Calculated properties

With r²SCAN+rVV10, we obtain for PtO5Se [C2/c, #15] a D_calc of 7.57 g/cm3, an energy relative to the most stable decomposition products of 166 meV per atom and a cohesive energy (E_coh) of 3.77 eV/atom.

Calculations on P3N5 [P21/c, #14] with DFT (r2SCAN) yield a D_calc of 3.20 g/cm3, an energy relative to the most stable decomposition products of 101 meV per atom and a cohesive energy (E_coh) of 4.58 eV/atom. Experimentally, P3N5 (phase not stated) has a density of 2.77 g/cm³ (crystal or theoretical maximum density).

Calculations on ScLaSr2O5 [P21/c, #14] with DFT (r2SCAN) yield a D_calc of 4.96 g/cm3, an energy relative to the most stable decomposition products of 120 meV per atom and a cohesive energy (E_coh) of 6.19 eV/atom.

With DFT (r2SCAN), we obtain for Sc4CS3 [C2/c, #15] a D_calc of 3.61 g/cm3, an energy relative to the most stable decomposition products of -5 meV per atom and a DOS at the Fermi level of 0.37 per eV per atom.

With r²SCAN+U+rVV10, we obtain for TiGa2O4Se [Pbcm, #57] a D_calc of 5.12 g/cm3, an energy relative to the most stable decomposition products of 97 meV per atom and a DOS at the Fermi level of 0.03 per eV per atom.

With DFT (r2SCAN), we obtain for Ni4Fe4N [I4/mmm, #139] a D_calc of 8.15 g/cm3, an energy relative to the most stable decomposition products of 78 meV per atom, a cohesive energy (E_coh) of 4.72 eV/atom and a DOS at the Fermi level of 0.56 per eV per atom.

Calculations on In6FeCu5O13 [P-6m2, #187] with r²SCAN+U yield a D_calc of 6.32 g/cm3 and an energy relative to the most stable decomposition products of 10 meV per atom.

With r²SCAN+rVV10, we obtain for AgSbTe3 [P-1, #2] a D_calc of 6.91 g/cm3, an energy relative to the most stable decomposition products of 12 meV per atom, a cohesive energy (E_coh) of 2.77 eV/atom and a DOS at the Fermi level of 0.15 per eV per atom.

With DFT (r2SCAN), we obtain for GeIrO4 [P21/c, #14] a D_calc of 9.11 g/cm3, an energy relative to the most stable decomposition products of 10 meV per atom, a cohesive energy (E_coh) of 5.10 eV/atom and a DOS at the Fermi level of 0.25 per eV per atom.

Calculations on Ga2SiTe5 [Cmc21, #36] with r²SCAN+rVV10 yield a D_calc of 5.31 g/cm3, an energy relative to the most stable decomposition products of 23 meV per atom and a cohesive energy (E_coh) of 3.17 eV/atom.

With DFT (r2SCAN), we obtain for Ti3B2 [P4/mbm, #127] a D_calc of 4.64 g/cm3, an energy relative to the most stable decomposition products of 77 meV per atom, a cohesive energy (E_coh) of 5.92 eV/atom and a DOS at the Fermi level of 0.52 per eV per atom.

With DFT (r2SCAN), we obtain for YTiN2 [P4/nmm] a D_calc of 5.19 g/cm3, an energy relative to the most stable decomposition products of 310 meV per atom, a cohesive energy (E_coh) of 6.24 eV/atom and a DOS at the Fermi level of 0.54 per eV per atom.